At the r2SCAN level, Rh<sub>2</sub>Si [Pnma, #62] (structure type Co<sub>2</sub>Si, lattice parameters b < a < c, [010] tensile test under uniaxial stress conditions) shows a bond length d of the most stretched Rh–Rh pair at a tensile strain of 0% of 2.810 Å, a bond length d of the most stretched Rh–Rh pair at a tensile strain of 1% of 2.822 Å, a bond length d of the most stretched Rh–Rh pair at a tensile strain of 2.5% of 2.842 Å, a bond length d of the most stretched Rh–Rh pair at a tensile strain of 5% of 2.882 Å, a bond length d of the most stretched Rh–Rh pair at a tensile strain of 7.5% of 2.929 Å and a bond length d of the most stretched Rh–Rh pair at a tensile strain of 10% of 2.989 Å.